{"compound": "theta-Al₂O₃", "space_group": "C2/m", "system": "Fe hopping between interstitial positions, path: the lowest for long-range travel along one line, charge +3", "method": "r2SCAN", "remark": "a rival form or path lies close; the supercell may bias an open shell's anisotropy; not checked against measurements", "dE_m/dε for in-plane biaxial strain, (001) plane (ε > 0 in tension) [meV/%]": -23, "strain derivative of the migration barrier for uniaxial stress along [100] (tensile strain positive) [meV/%]": -3}